We ran r2SCAN on K₂Np₃TiO₁₂ (No. 166) and found that its size of the spin moment per neptunium atom with spin-orbit interaction included is 0.91 μB.
When CsMn₂PuCl₈ (No. 148) is calculated with r²SCAN+U, the size of the spin moment per manganese atom with spin-orbit interaction included is 4.27 μB, the size of the spin moment per plutonium atom with spin-orbit interaction included is 4.59 μB and the total spin magnetic moment with spin-orbit coupling is 14.85 μB per formula unit.
When SrHgF₅ (No. 15) is calculated with r2SCAN, the size of the spin moment per mercury atom with spin-orbit interaction included is 0.33 μB and the size of the spin moment per fluorine atom with spin-orbit interaction included is 0.12 μB.
We ran r2SCAN on ScZrNiIr (No. 216) and found that its size of the spin moment per nickel atom with spin-orbit interaction included is 0.47 μB.
When VW₃P₈ (No. 8) is calculated with r2SCAN, the size of the spin moment per vanadium atom with spin-orbit interaction included is 0.43 μB and the total spin magnetic moment with spin-orbit coupling is 0.58 μB per formula unit.
We ran r2SCAN on Ca2NiIr3Ge4 (P-4m2) and found that its size of the spin moment per nickel atom with spin-orbit interaction included is 0.24 μB and its total spin magnetic moment with spin-orbit coupling is 0.26 μB per formula unit.
When Li₃GdSb₂ (No. 164) is calculated with r2SCAN, the size of the spin moment per gadolinium atom with spin-orbit interaction included is 7.04 μB.
We ran r²SCAN+rVV10 on KPbCuCl₆ (No. 5) and found that its size of the spin moment per lead atom with spin-orbit interaction included is 0.17 μB, its size of the spin moment per copper atom with spin-orbit interaction included is 0.60 μB and its size of the spin moment per chlorine atom with spin-orbit interaction included is 0.15 μB.
When K₂PbCuCl₆ (No. 14) is calculated with r²SCAN+U+rVV10, the size of the spin moment per copper atom with spin-orbit interaction included is 0.58 μB.
When Sc₆In₅Sn (No. 71) is calculated with r2SCAN, the size of the spin moment per scandium atom with spin-orbit interaction included is 0.42 μB.
We ran r2SCAN on Pt2VAl (P4/mmm) and found that its size of the spin moment per vanadium atom with spin-orbit interaction included is 1.84 μB.
We ran r2SCAN on BaCuHgF6 (C2) and found that its size of the spin moment per copper atom with spin-orbit interaction included is 0.76 μB and its total spin magnetic moment with spin-orbit coupling is 1.00 μB per formula unit.
When UTcC2 (Pnma) is calculated with r2SCAN, the size of the spin moment per uranium atom with spin-orbit interaction included is 0.79 μB and the total spin magnetic moment with spin-orbit coupling is 0.97 μB per formula unit.
We ran r²SCAN+U on Fr₂Cu₃NiF₁₀ (No. 2) and found that its size of the spin moment per copper atom with spin-orbit interaction included is 0.75 μB, its size of the spin moment per nickel atom with spin-orbit interaction included is 1.72 μB and its total spin magnetic moment with spin-orbit coupling is 0.99 μB per formula unit.
We ran r2SCAN on KLiPaS₃ (No. 63) and found that its size of the spin moment per protactinium atom with spin-orbit interaction included is 0.86 μB.
When Cs₃CeY₂Te₆ (No. 12) is calculated with r²SCAN+rVV10, the size of the spin moment per cerium atom with spin-orbit interaction included is 1.03 μB and the total spin magnetic moment with spin-orbit coupling is 0.99 μB per formula unit.
When Na₂Ni₂PtO₆ (No. 12) is calculated with r²SCAN+U, the size of the spin moment per nickel atom with spin-orbit interaction included is 1.03 μB.
When NiRh₆Ir (No. 123) is calculated with r2SCAN, the size of the spin moment per nickel atom with spin-orbit interaction included is 0.88 μB.
We ran r2SCAN on Hf₄ZrMnSb₂ (No. 140) and found that its size of the spin moment per manganese atom with spin-orbit interaction included is 2.60 μB and its total spin magnetic moment with spin-orbit coupling is 1.77 μB per formula unit.
We ran r2SCAN on MgPtSbO₆ (No. 163) and found that its size of the spin moment per platinum atom with spin-orbit interaction included is 0.16 μB and its total spin magnetic moment with spin-orbit coupling is 0.68 μB per formula unit.
We ran r2SCAN on Ba₂TaNbO₆ (No. 225) and found that its size of the spin moment per niobium atom with spin-orbit interaction included is 0.27 μB.
When AuCrSe2 (R-3m) is calculated with r2SCAN, the size of the spin moment per chromium atom with spin-orbit interaction included is 2.89 μB.
When YbPdO3 (Cmcm) is calculated with r2SCAN, the size of the spin moment per ytterbium atom with spin-orbit interaction included is 0.66 μB, the size of the spin moment per palladium atom with spin-orbit interaction included is 0.44 μB and the total spin magnetic moment with spin-orbit coupling is 0.10 μB per formula unit.
When VPd2Pt9 (P4/mmm) is calculated with r2SCAN, the size of the spin moment per vanadium atom with spin-orbit interaction included is 1.33 μB and the total spin magnetic moment with spin-orbit coupling is 0.75 μB per formula unit.